DFT results

TiVC (space group R3m)
functional: PET-MAD-S 1.6 (machine-learned potential)
wavenumber of the lowest-lying optical phonon at the Brillouin zone centre (negative if imaginary): 257.4 cm-1

BeCa$_{2}$N$_{2}$ (space group I4/mmm)
functional: PBEsol
G$_{Hill}$: 42.68 GPa
E$_{VRH}$: 111.0 GPa
elastic stiffness constant C$_{11}$: 181.2 GPa
elastic stiffness constant C$_{12}$: 38.81 GPa
elastic stiffness constant C$_{13}$: 42.32 GPa

NbNaS$_{2}$ (space group P6$_{3}$/mmc), -1.5% strain along [0001], no Poisson relaxation
functional: optB88-vdW
direction-averaged hole mass m$_{h}$ (harmonic mean): 0.633 mₑ

InNaS$_{2}$ (space group R$\bar{3}$m)
functional: PBE0@PBE
theoretical E$_{g}$ (direct): 3.740 eV